At the HSE06 with independent particles level, Cd3ZnSe4 in I-42m, No. 121 (wavelength: 193) shows an absorption coefficient at 193 nm on HSE06's bands of 128.35 per μm and an electronic permittivity by independent particles on HSE06's bands of 5.80. According to HSE06 with independent particles, AgZrF6 in P-1, No. 2 (wavelength: 193) has an absorption coefficient at 193 nm on HSE06's bands of 27.43 per μm, an electronic permittivity by independent particles on HSE06's bands of 2.37 and a Abbe number on HSE06's bands of 27.0. According to HSE06 with independent particles, Ba2MgMoO6 in Fm-3m, No. 225 (wavelength: 193) has an absorption coefficient at 193 nm on HSE06's bands of 37.80 per μm, an electronic permittivity by independent particles on HSE06's bands of 4.64 and a Abbe number on HSE06's bands of 18.5. At the HSE06 with independent particles level, GaVO4 in Cmcm (wavelength: 193) shows an absorption coefficient at 193 nm on HSE06's bands of 49.11 per μm, an electronic permittivity by independent particles on HSE06's bands of 4.04 and a Abbe number on HSE06's bands of 29.8. According to HSE06 with independent particles, GdO(NO3) (gadolinium oxynitrate) in P-421m, No. 113 (wavelength: 193) has an absorption coefficient at 193 nm on HSE06's bands of 18.70 per μm, an electronic permittivity by independent particles on HSE06's bands of 2.88 and a Abbe number on HSE06's bands of 41.4. At the HSE06 with independent particles level, MgTeO4 in P21/c, No. 14 (wavelength: 193) shows an absorption coefficient at 193 nm on HSE06's bands of 26.82 per μm, an electronic permittivity by independent particles on HSE06's bands of 3.46 and a Abbe number on HSE06's bands of 34.2.